DFT results

Y<sub>4</sub>Ni<sub>2</sub>Si<sub>3</sub>Ge in Cm by HSE06 hybrid DFT (remark: doubtful: it includes the strain energy of another functional's geometry) -> energy of mixing from Y2NiSi2 and Y2NiGe2 in the C2/m structure 0.978 meV/atom